DFT results

germanium ditelluride [Pna2$_{1}$] (NM calculation) was studied in r²SCAN+rVV10, where its density equals 5.43 g cm⁻³ and its cohesive energy equals 3.02 eV/atom.